{"formula": "clean Si(001)-2×1", "case": "band of the umbrella of SnH3 bonded to Ge (one mode per cell) at the reacting site after the step SnH4(g) → SnH3* + H* (at neighbouring atoms of two dimers in one row (bare Ge and bare Ge)), 2.4 nm² cell", "xc": "PBEsol", "remark": "not checked against measurements; the product may have lower forms; rough, from few k-points", "sum of the two in-plane components of the infrared intensity per cell [km/mol]": 83}
{"formula": "amorphous Al2O3 on an amorphous In3GaZn2O8 substrate", "case": "Ti on In's site with added H (charge +2; 1.9 Å into the amorphous In3GaZn2O8 from the interface; nearest its centre are O at 1.9 Å, H at 2.0 Å and Ti at 2.0 Å) in a stack", "xc": "PBEsol on HSE06 geometries", "remark": "atoms' shifts narrowly missed their lab check; one small model of the interface", "defect-induced O 1s BE shift in the initial-state approximation (one atom, 3.0 Å from the defect center) [eV]": 0.65, "defect-induced O 1s BE shift in the initial-state approximation (one atom, 3.1 Å from the defect center) [eV]": 0.37, "defect-induced O 1s BE shift in the initial-state approximation (one atom, 3.2 Å from the defect center) [eV]": 0.40, "defect-induced Al 2p BE shift in the initial-state approximation (one atom, 3.5 Å from the defect center) [eV]": 0.49, "defect-induced O 1s BE shift in the initial-state approximation (one atom, 3.9 Å from the defect center) [eV]": 0.76, "defect-induced Zn 2p BE shift in the initial-state approximation (one atom, 4.4 Å from the defect center) [eV]": 0.30}
{"formula": "the aqueous cleavage of the Al-P bond of AlCl2(H2O)-PH2 (a cluster model of AlP) by HF", "case": "3 further explicit waters, etchant at 1 mol/L, a path on which the metal first binds the new group", "xc": "PBE0-D3(BJ)/SMD//B3LYP-D4", "remark": "this method missed its lab check; the metal has fewer neighbors than in many solids, so may react far more easily than its film; the metal may hold too few waters; ωB97M-V's barriers on metals are below measured ones", "Gibbs free energy barrier at 25 °C (largest rise from the reactants or any preceding minimum) [kJ/mol]": 55.3, "log10(k_Eyring/s⁻¹) per bond at 25 °C with 1 mol/L etchant": 3.1}
{"formula": "the reaction Mo(cyclo[CCHCHCHCH])(Cp)* → Mo(Cp)* + cyclo[CCHCHCHCH]* on Mo(321)", "xc": "harmonic transition-state theory on optB88-vdW//rev-vdW-DF2", "remark": "the same calculation in rev-vdW-DF2 missed its lab check on barriers; an adsorbate's ring lies on the surface, and has nearly left its metal", "200 °C forward rate constant, log10(k/s⁻¹)": 9.2, "300 °C forward rate constant, log10(k/s⁻¹)": 9.9, "400 °C forward rate constant, log10(k/s⁻¹)": 10.3}
{"formula": "reaction Ru(C2H5)Cp(CO)2* → RuCp(CO)2* + C2H5* on Ru(10-15) precovered with 4.1 C2H5 per nm²", "case": "in-plane cell area 1.69 nm²", "xc": "r²SCAN+rVV10//rev-vdW-DF2", "remark": "the same calculation in rev-vdW-DF2 missed its lab check on clean surfaces' barriers; it binds differently on the clean surface", "transition-state energy relative to that on the clean surface, both referenced to the gas phase [eV]": 1.12}
{"formula": "Ta2C", "sg": "P-3m1", "case": "Ge migration by the vacancy mechanism, on Ta's site, paired with a vacancy of Ta", "xc": "r2SCAN", "μ(Ge) at the transition state [μ_B]": 0, "V_rel (saddle point) [Å3]": -3.5, "shortest Ge–C separation in the transition-state geometry [Å]": 2.18, "shortest Ge–Ta separation in the transition-state geometry [Å]": 2.62}
{"formula": "(-111)-oriented β-ZrF4 surface", "case": "reaction Zr(C2H5)3* + F* → Zr vacancy + ZrF(C2H5)3(g) at a top Zr atom (originally bonded to 6 F), surface area of 1.80 nm² per cell", "xc": "RPBE//r²SCAN+rVV10", "remark": "not checked against measurements", "desorption energy of the volatile etch product [eV]": -0.06}
{"formula": "tungsten", "sg": "Im-3m", "case": "ordered alloy formed by replacing 1 out of every 16 W atoms with V, charge-neutral W15V cell with Pm-3m symmetry, uniaxial tensile loading along [100], all other stress components relaxed to zero", "xc": "r2SCAN", "lateral strain in the [010] direction at 1% elongation [%]": -0.3, "lateral strain in the [010] direction at 2.5% elongation [%]": -0.6, "lateral strain in the [010] direction at 5% elongation [%]": -1.3, "lateral strain in the [010] direction at 7.5% elongation [%]": -2.0, "lateral strain in the [010] direction at 10% elongation [%]": -2.7, "lateral strain in the [010] direction at 12.5% elongation [%]": -3.5}
{"formula": "melt-quenched amorphous InGaZnO4 (quench rate 3 K/ps)", "case": "H atom (of a hydroxyl; nearest O at 1.032 and 1.50 Å; its O has Zn at 1.90 Å (which has 4 O), Zn at 1.95 Å (4 O), Zn at 2.03 Å (5 O)) at interstitial H (charge +1; as a hydroxyl; nearest metals Zn at 2.3 Å, Zn at 2.4 Å, Zn at 2.5 Å, Ga at 2.6 Å and In at 2.9 Å)", "xc": "HSE06 on r²SCAN geometries", "remark": "such values missed their lab check, which had only other elements; a learned potential made the glass; includes a lasting rearrangement of the glass", "nuclear quadrupole coupling constant C_Q of ²H [MHz]": 0.127, "electric-field-gradient (EFG) asymmetry η": 0.06}
{"formula": "BF2* → BF* + F* on Rh(100)", "xc": "optB88-vdW//rev-vdW-DF2", "remark": "not checked against measurements", "energy of reaction with all species adsorbed separately [eV]": 0.19}
{"formula": "amorphous Si40C44H60 (SiC:H, [H] = 42 at.%)", "case": "reaction Si-C + H2S → Si-SH + H-C of one molecule with one Si-C bond, one 1.9 Å bond, chosen for its low-lying saddle point, between the attacked Si (bonded to 4 C) and the leaving C (bonded to 4 Si, at 84°, 104° and 136° to the bond)", "xc": "r²SCAN on r²SCAN+rVV10 geometries", "remark": "barely checked against measurements; the glass is a bond-switching model; probably about 0.2 eV too low, to judge by coupled cluster on molecules", "transition-state energy relative to the gas-phase molecule and pristine glass [eV]": 1.76, "reaction barrier measured from the molecule's most stable state beside the bond [eV]": 1.34}
{"formula": "loss of one I from adsorbed SiI2OC(CH3)(CHC(CH3)(O)) to adsorbed SiIOC(CH3)(CHC(CH3)(O)) plus adsorbed I on Ni/Si-terminated NiSi(010) in the b < a < c setting", "xc": "r²SCAN+rVV10//rev-vdW-DF2", "remark": "not checked against measurements", "energy of reaction with all species adsorbed separately [eV]": -0.96}
{"formula": "one adsorbed F atom on an Au(100) substrate", "xc": "r²SCAN+rVV10", "shortest distance to an Au atom at the transition state of the lowest-barrier hop [Å]": 2.22, "Δz from the clean surface's topmost atom, at the saddle point of the hop with the lowest activation energy [Å]": 1.33, "Bader charge at the saddle point for the most favorable hop [e]": -0.67, "absolute Hirshfeld spin moment of the adatom at the saddle point of the easiest hop [μ_B]": 0.00}
{"formula": "α-cristobalite SiO2(101) slab with 4.9 single Si–OH groups per square nanometer of surface", "case": "reaction O-H* + B(NMe2)3 → O-B(NMe2)2* + HNMe2 (first ligand exchange), in-plane supercell area of 1.63 nm²", "xc": "HSE06-D3(BJ)//r²SCAN+rVV10 with a ωB97M-V cluster correction", "remark": "r2SCAN+rVV10 missed its lab check on barriers; a lower path may exist", "energy barrier relative to the adsorbed reactants [eV]": 0.50, "transition state energy ETS referenced to the non-interacting reactants [eV]": -0.30, "ΔE‡_rev (adsorbed products → TS) [eV]": 0.47, "overall ΔE‡ including the desorption step (greatest rise from any state to any that follows it) [eV]": 0.50}
{"formula": "cubic BAs", "sg": "F-43m", "case": "Ge on B's site, net spin 0 μB at charge +1 and 1 μB at charge 0", "xc": "r2SCAN", "remark": "one charge would lose its carrier to a band; such energies were too low in their lab check", "vertical emission energy for radiative hole capture at charge state 0 [eV]": 1.37}
{"formula": "Co(0001) surface, no adsorbates or surface termination groups", "case": "reaction SiCl4 → SiCl3* + Cl* (dissociative adsorption), A = 0.84 nm² per surface cell", "xc": "RPBE//r²SCAN+rVV10", "remark": "not checked against measurements", "adsorption energy of the reactant before it reacts (negative values mean binding) [eV]": 0.43, "energy of reaction from isolated reactants to product, at the best site identified [eV]": -0.57}
{"formula": "the gas-phase abstraction Ru(Me-amd)2(CO)2 + CH3 → Ru(CH3NC(CH3)NCH2)(Me-amd)(CO)2 + CH4", "case": "Me-amd: N,N'-dimethylacetamidinate", "xc": "PBE0-D3(BJ)//ωB97X-D3(BJ)", "remark": "the same calculation in ωB97M-V missed its lab check on transition metals' reaction enthalpies", "ΔH_rxn at 298 K [kJ/mol]": -87.4}
{"formula": "tetragonal (P42/nmc) ZrO2 with Sc on 3.12% of the cation sites and H on 1.56% of the anion sites", "case": "stress-free, one quasi-random Zr31ScO63H cell", "xc": "r²SCAN+rVV10", "calculated density [g/cc]": 6.015, "effective polar phonon frequency [cm⁻¹]": 215}
{"formula": "Ge(110) covered by 1 ML H (one per top Ge atom)", "case": "etch step Br2(g) → Br (on a further H) + Br (on the site's own Ge and its neighbour Ge), with the surface's Ge-Ge (the named bond) and Ge-Ge and Ge-H parted, which frees HBr (the first reaction of Br2 near the Ge-Ge back bond of (*Ge)(*GeH)GeBr2; once the site has reacted with 1 HBr), surface area of 1.36 nm² per cell", "xc": "RPBE//r²SCAN+rVV10", "remark": "not checked against measurements", "ΔE_ads before reaction (negative if bound) [eV]": 0.00, "E(product) − E(separated reactants) [eV]": -0.87}
{"formula": "amorphous Nb2O5 network", "case": "reaction Nb-O + NH3 → Nb-NH2 + H-O of one molecule with one Nb-O bond, one bond chosen as representative, 2.05 Å long, coordination 7 O at the attacked Nb and 2 Nb at the leaving O, angle at that O 110°", "xc": "transition-state theory on r²SCAN+rVV10", "remark": "not checked against measurements; a learned potential made the glass; other bonds change too; may be several orders of magnitude too high; the search is unsure in glasses with a metal; includes the molecule's move from another atom, where it may react more easily; the attacked bond doesn't fully break; no tunnelling or back reaction", "log₁₀ k (k in s⁻¹, from the reactant complex, 25 °C)": -20.3}
{"formula": "unsupported 6-cation-layer (111) slab cleaved from ferroelectric o-ZrO2 (Pca21)", "case": "polar axis c, 1 OH⁻ on the positive face and 1 H⁺ on the negative face, with 2 La for Zr and 1 O vacancy per 46 Å² cell, dopants in the middle layers", "xc": "one-shot HSE06 on r²SCAN+rVV10 orbitals and geometries", "remark": "not checked against measurements; the doped film is only metastable", "energy to incorporate lanthanum from hexagonal La2O3 while expelling monoclinic ZrO2 [eV per La]": 0.284}
{"formula": "hydroxylated alpha-phase Al2O3 (0001) with 15.3 × 10¹⁴ bridging OH groups per cm²", "case": "C atom (in CH3AlClO3; bonded to 3 H and O) of the adsorbed product of the step O-AlMeCl* + O3 → O-AlCl(OOOMe)* (earlier: AlMe2Cl monomer binds at O-H and loses Me as CH4), 0.73 nm⁻² coverage", "xc": "PBEsol ΔSCF on r²SCAN+rVV10 geometries", "remark": "its lab check passed, but had no case like this; the product may have lower forms", "C 1s BE (vs. E_vac of the adsorbate-free surface, one-point calibration to experiment) [eV]": 290.45}
{"formula": "Si4O5N2/Si(001)", "case": "Si dangling bond (backed by three Si, a model of the Pb1 centre) near the interface, 1.0 Å into the Si from interface 2, total charge 0, reaction: Si• + H2 → Si-H + H", "xc": "HSE06", "remark": "one path at one site in one model; this method missed its lab check", "reaction energy at infinite separation of reactants and products [eV]": 1.20}
{"formula": "rock-salt ZrN", "sg": "Fm-3m", "case": "In on Zr's site next to a vacancy of Zr, in the lowest form on its migration path", "xc": "PBEsol", "remark": "a rival form or path lies close; not checked against measurements", "lowest eigenvalue of the elastic dipole tensor (positive for lattice expansion) [eV]": -3.3, "P2, elastic dipole tensor eigenvalue with P1 ≤ P2 ≤ P3 (positive for expansion) [eV]": -1.5, "largest principal value of the elastic dipole tensor (positive for lattice expansion) [eV]": -1.5}